When Y3ZnN in Pnma is calculated with r2SCAN, the Im ε_inter at ħω = 3 eV is 12 and the Im ε_inter at ħω = 5 eV is 5.5.